Computed values

Ag2CuInS4 in I-4, (100) surface, 5.6 Å film | LDA (remark: doubtful: it includes the strain energy of another functional's geometry) | surface energy: 0.58 J/m²